Within PBEsol, Ca3 O1 Zn1 (space group Pm-3m) (+2% biaxial strain in the (110) plane, other dimensions held) is found to have an average DOS within approximately ±0.2 eV of the Fermi level of 0.652 states/eV per atom, a strain-induced change in total energy of 6.326 meV/atom and an avg. in-plane stress (+ = tension) of 2.270 GPa.

Within rev-vdW-DF2, 1T-NbSe2 is found to have an enthalpy of formation of -0.85 eV per atom.

Within HSE06+D3, C4H15B11Br6Si (space group P-1) (remark: doubtful) is found to have an orientationally averaged effective hole mass (harmonic average) of 2.492 m_e.

Within MACE-MPA-0 (machine-learned potential), Fe3 Ga1 Sn2 (space group P6/mmm) (remark: not the ground state) is found to have a wavenumber of the lowest-lying optical phonon at the Brillouin zone centre (negative if imaginary) of 91.25 cm⁻¹.

Within HSE06, Ba3 Cu1 (space group Cmmm) (on the lattice of Ba3Ni) is found to have a calculated E_g of 0.00 eV.

PdAu5Zn4 (space group Cmmm) was studied in PBEsol, where its average DOS within approximately ±0.2 eV of the Fermi level equals 0.287 states/eV per atom.

Within PBEsol, Ca2ScAgS4 (space group P2/m) is found to have a volumetric mass density of 3.692 g/cm³, an average nearest-neighbor distance of 2.659 angstrom, an a of 6.591 angstrom, a lattice parameter b of 3.872 angstrom, a lattice parameter c of 6.778 angstrom and an interaxial angle β in the conventional cell of 110.1 degrees.

Within r2SCAN, Ru1 Ta3 (space group P4/mmm) (-1.5% biaxial strain in the (001) plane) is found to have a strain along the (001) plane normal of 1.565 %.